Calculated properties

r2SCAN ΔSCF on r2SCAN+rVV10 geometries gives a surface Ti atom (bonded to 5 O, and to Cl of the adsorbate; 0.9 Å below the adsorbate-free surface's top heavy atom) beside reacted MoO2Cl2 (split into ClMoO2 (on O and Ti) and Cl (on Ti)) on bare (110)-oriented surface of rutile-structured TiO$_2$ (coverage 0.87 × 10¹⁴ cm⁻²) (remark: its lab check passed, but had no case like this; other products may be lower; less sure, as electrons probably drifted into a level that the hole pulls down; less sure for a transition metal in a compound) a core-level Ti 2p3/2 binding-energy shift (relative to the substrate's own line) of 0.17 eV and a final-state (screening) part of the Ti 2p3/2 shift (relative to the substrate's own line) of 0.04 eV.